crystal; symmetry; system; method; result
Mo0.25Ge0.75O2; P42/mnm; configurationally random alloy; r2SCAN+U; mean abs. μ_spin in Mo spheres 1.11 μ_B
Cr0.25Mo0.75; Im-3m; configurationally random alloy; r²SCAN; "mean abs. μ_spin in Cr spheres 2.05 μ_B; mean abs. μ_spin in Mo spheres 0.47 μ_B"
NbCrAlC; P63/mmc; configurationally random alloy; r²SCAN; "mean abs. μ_spin in Cr spheres 1.71 μ_B; mean abs. μ_spin in C spheres 0.05 μ_B"
Ni0.938Cr0.062O; Fm-3m; configurationally random alloy; r2SCAN+U; "mean abs. μ_spin in Ni spheres 1.65 μ_B; mean abs. μ_spin in Cr spheres 3.07 μ_B"